DFT results

## shorted SrRuO3(001)/BaTiO3(001)/SrRuO3(001) MFM stack (tetragonal P4mm ferroelectric, SrO electrode termination), 13 cation planes thick, ending in TiO2, cubic perovskite SrRuO3 strained to fit the film, abrupt single-domain model
r²SCAN+rVV10 results
remark: not checked against measurements
fraction of the bulk out-of-plane polarization retained at the center of the film: 48 %